DFT results

Task: estimate the rMS-RPBEl result for BaSrZn4 (space group P6/mmm).
Answer: density of states within about 0.2 eV of the Fermi energy 0.783 states/eV per atom

Task: estimate the r2SCAN+D3(BJ)-ATM result for Sc₃Cu₂Zn (space group #123) (+1% uniaxial strain along [110], other dimensions held).
Answer: density of states within about 0.2 eV of the Fermi energy 0.625 states/eV per atom, strain energy 0.912 meV atom⁻¹ and uniaxial stress (tension positive) 1.605 GPa

Q: What does HSE06 give for cubic Laves phase YIr₂?
A: The density of states within about 0.2 eV of the Fermi energy is 0.438 states/eV per atom.

Task: estimate the r2SCAN result for Cu₂SbTe (space group #187).
Answer: density of states within about 0.2 eV of the Fermi energy 0.435 states/eV per atom, polarization-averaged intraband plasma energy 7.269 eV, intraband plasma frequency ωp (E ∥ ab) 6.837 eV, intraband plasma frequency ωp (E ∥ c) 8.065 eV, orientationally averaged ρλ figure of merit 9.434 10⁻¹⁶ Ω m² and in-plane ρ0 × λ (⊥ c) 10.52 10⁻¹⁶ Ω m²